## PbBi2Te2Se2 (P2/m, monoclinic), +3% strain along the [100] axis, no transverse cell relaxation
N12-SX results
theoretical smallest direct gap: 0.933 eV

## C5H7N3O3 (P21/c, monoclinic), at 6 GPa
rVV10 results
lowest optical phonon at the zone centre (negative if imaginary): 50.77 cm⁻¹

## Cr3Pt4Cu (P4/mmm)
PBEsol+SOC results
remark: not the ground state; doubtful
magnetic moment: 0.18 μB/atom

## Ti2Cd (P63/mmc, hexagonal)
HSE03 results
theoretical band gap: 0.00 eV

## C4H12Si (Pnma, orthorhombic), at 2 GPa
DD-PBE0 results
theoretical smallest direct gap: 9.643 eV

## VPtSe2Te2, freestanding sheet
r2SCAN results
density of states within about 0.2 eV of the Fermi level: 0.279 states/eV per atom
spin polarisation near the Fermi level: 32.30 %
largest spin moment on one atom: 1.392 μB

## SOCl2 (thionyl dichloride) (P21/c, monoclinic)
r2SCAN+D3(BJ) results
remark: doubtful
electron effective mass: 3.23 m_e

## ordered Ge1.25Si1.75C (Pm, monoclinic), at 5 GPa
GFN1-xTB (tight binding) results
volume: 16.1 Å³/atom

## Pb5S6 (C2/m, monoclinic)
PBEsol results
mean distance from the Pb site to its 6 nearest neighbours: 2.871 Å

## Ba4Mg4AsP3O2 (Amm2, orthorhombic)
PBEsol results
remark: doubtful: the gap is so narrow that the bands may be inverted
hole mass (harmonic mean over directions): 0.410 m_e

## Zr4HfVN6 (C2/m, monoclinic)
PET-OMat-S (machine-learned potential) results
lowest optical phonon at the zone centre (negative if imaginary): 113.5 cm⁻¹

## CuC2N3 (copper(I) dicyanamide) (Cmcm, orthorhombic), ε_[001] = -1%, uniaxial
HSE06+D3 results
electron effective mass: 0.46 m_e

## Nb2Cu5Al (Pmmm)
PET-OMat-S (machine-learned potential) results
bulk modulus: 142 GPa

## Sr3MnN3 (P63/m, hexagonal), (0001) in-plane biaxial strain of +1%
MS-PBEl results
magnetic moment: 0.17 μB/atom

## Sn5C4O (R-3m, rhombohedral)
optB88-vdW results
density of states within about 0.2 eV of the Fermi level: 0.197 states/eV per atom

## NbGaF3 (Pm-3m, cubic)
PBEsol results
density of states within about 0.2 eV of the Fermi level: 1.161 states/eV per atom